First-principles data

[HSE06] alpha-quartz SiO2 (P3221), F on O's site next to F on O's site, charge +1, spin 1/2, about C1 symmetry, nucleus: O with 2 Si at 1.59 to 1.63 Å, 1.59 Å from the atom with the most spin, the higher in isotropic coupling's size of 2 such (remark: this charge is never the stable one): isotropic ¹⁷O hyperfine constant A_iso = -48.6 MHz, ¹⁷O anisotropic hfi parameter (A∥ − a)/2 = -13.9 MHz, electric quadrupole interaction constant eQV_zz/h of O-17 = -5.00 MHz, asymmetry parameter of the electric-field-gradient (EFG) tensor = 0.25, Voronoi spin population of the atom = 0.083 electrons, site-projected net spin of s character (PAW sphere) = 0.006 electrons
[PBEsol on HSE06 geometries] monoclinic hafnium(IV) oxide (#14), In_Hf, charge 0, spin 1/2, about C1 symmetry, nucleus: O with 2 Hf at 2.03 to 2.08 Å and 1 In at 2.09 Å, 2.72 Å from the atom with the most spin (remark: a lower, rearranged state exists): isotropic ¹⁷O hyperfine constant A_iso = -4.62 MHz, ¹⁷O anisotropic hfi parameter (A∥ − a)/2 = -5.48 MHz, electric quadrupole interaction constant eQV_zz/h of O-17 = -2.41 MHz, Voronoi spin population of the atom = 0.033 electrons